Q: What does rVV10 give for Sb3AsO2S4 (space group Cm)?
A: The mean nearest-neighbour (NN) separation for arsenic is 1.778 Å and the mean nearest-neighbour (NN) separation for antimony is 2.296 Å.

Q: What does r²SCAN give for monoclinic Bi₄As₂Se₃S (space group Cm, No. 8)?
A: The mean nearest-neighbour (NN) separation for arsenic is 2.433 Å.

Q: What does r²SCAN give for orthorhombic Al₃BSb₃As (space group Amm2, No. 38)?
A: The mean nearest-neighbour (NN) separation for arsenic is 2.433 Å.

Q: What does r²SCAN give for K6B2AsP3 (space group P1)?
A: The mean nearest-neighbour (NN) separation for arsenic is 1.873 Å.

Q: What does r²SCAN give for monoclinic AlInGaBSbAs₃ (space group Pm, No. 6)?
A: The mean nearest-neighbour (NN) separation for arsenic is 2.233 Å and the mean nearest-neighbour (NN) separation for antimony is 2.357 Å.